First-principles data

| formula | space group | method | result |
|---|---|---|---|
| hexagonal BiPtAc | P6₃mc | DFT (r2SCAN) | net magnetic moment 0.0 μB/atom |
| cubic PdMg₂Li | Fm3̄m | DFT (r2SCAN) | net magnetic moment 0.0 μB/atom |
| triclinic Zr₃Lu₂O₉ | P1 | DFT (r2SCAN) | density 7.41 g/cm³; energy above competing phases 26 meV/atom; cohesive energy 7.44 eV/atom |
| tetragonal Rh₂LaSi₂N | I4/mmm | DFT-PBEsol | coherence length without defects 284 nm; product of λ and the phonons' mean square energy 385 meV²; spread of the superconducting gap over the Fermi surface 83 %; London penetration depth without defects 57 nm; logarithmic mean energy of the phonons that couple 19.1 meV |